First-principles data

bare W(110), reaction MoCp2H2 → MoH(C5H5)2* + H* (MoCp2H2 = bis(cyclopentadienyl)dihydridomolybdenum) at a full inhibitor layer of bis(dimethylamino)dimethylsilane (bound by SiMe2(NMe2)2 → SiC4H12N* + C2H6N*; 1.3 per nm²), less one molecule per cell,, 1.48 nm² cell / r2SCAN+rVV10 / QTAIM charge of the reacting W atom at the transition state 0.16 e / QTAIM charge of the reacting Mo atom at the transition state 0.82 e / QTAIM charge of the reacting H atom at the transition state -0.41 e